Calculated properties

CsCdInP2 (C2/m), Se substituting for P (3-fold site), 1 in 12 by r2SCAN → lattice constant a 13.99 Å, lattice constant b 4.476 Å, lattice constant c 10.21 Å, mean distance from the doped site to its 3 nearest neighbours 2.799 Å, change in volume per atom 1.765 %
InGaAl8P8Sb2 (C2) by PET-OMAD-S+D3(BJ) (machine-learned potential) → bulk modulus 78 GPa
DyPd2Pb (Fm-3m) by r2SCAN → density of states within about 0.4 eV of the Fermi level 1.411 states/eV per atom, spin polarisation near the Fermi level -66.76 %, largest spin moment on one atom 4.800 μB
MoZn3 (Pm-3m), (111) surface, 6.6 Å film by PBEsol → surface energy 2.1 J/m²
Mn₃Co (P6₃/mmc, #194), Fe_Mn, 1 in 18 by HSE06 → substitution energy -0.5 eV
Ba₂Pt₄NiGe₃ (P4̄m2, #115), neutral V_Ge (4-fold site), 30-atom cell, from the pure elements by r2SCAN+SOC (remark: doubtful: it includes the strain energy of another functional's geometry) → formation energy 1.6 eV
MnGe (manganese monogermanide) (P6/mmm, #191), (101̄0) facet, 11.6 Å film by HSE06 → net magnetic moment 1.6 μB per atom
MgRhZn, (001) film, about 14 Å thick (on the ordered crystal's own axes), with In for the outermost Mg by HSE06 → density of states within about 0.2 eV of the Fermi level 0.314 states/eV per atom
Y3ScO6 (R-3), Na substituting for Sc (site 1 of 2), 1 in 4 by r2SCAN → lattice constant a 9.470 Å, lattice constant c 11.01 Å, mean distance from the doped site to its 6 nearest neighbours 2.263 Å, change in volume per atom 1.067 %
GaB₂P₂Sb (112̄0) surface (P3m1, #156), 9.0 Å film by r2SCAN → ionization potential 5.0 eV
Ta₂MoN₃ (Pmc2₁, #26), neutral V_N (next to 4 Mo and 1 Ta), 24-atom cell by r2SCAN+SOC → density of states within about 0.4 eV of the Fermi level 0.301 states/eV per atom
Ta₅Mo (Cmmm, #65) by PBEsol+DMFT → largest lasting moment of a d shell in the paramagnet 0.069 μB, largest instantaneous moment of a d shell 1.731 μB, mass enhancement of the quasiparticles 1.017
WReS₄ (Pmmn, #59), sheet, 1 layer by rVV10 → work function 4.6 eV
Ti₃V₂N₄ (001) surface (C2/m, #12), 12.4 Å film by r2SCAN → work function 3.8 eV
Cs₂CaCl₂I₂ (100) surface (I4/mmm, #139), 8.1 Å film by GAM → electron affinity 1.8 eV
LiCaAs (Pnma), (001) surface, 15.7 Å film by PBEsol → calculated smallest direct gap 0.817 eV